DFT results

At the SCAN level, MgAl$_{2}$CGe (P3m1) (at 1.5 GPa) shows a density of electronic states g(E) within roughly 0.2 eV on either side of the Fermi level of 0.135 states/eV per atom.